Computed values

LaNiGa3 (No. 107) by DFT-r2SCAN => electron phonon coupling lambda 0.47, three lowest branches share of lambda 35 %, superconducting temperature 0.72 K, superconducting temperature anisotropic 0.81 K, superconducting temperature by McMillan's formula 0.82 K, superconducting temperature by Allen and Dynes formula 0.84 K
PrMg (No. 221) by DFT-r2SCAN => electron phonon coupling lambda 0.55, three lowest branches share of lambda 73 %, superconducting temperature without 4f moments 1.1 K, superconducting temperature anisotropic without 4f moments 1.3 K, superconducting temperature by McMillan's formula without 4f moments 1.3 K, superconducting temperature by Allen and Dynes formula without 4f moments 1.3 K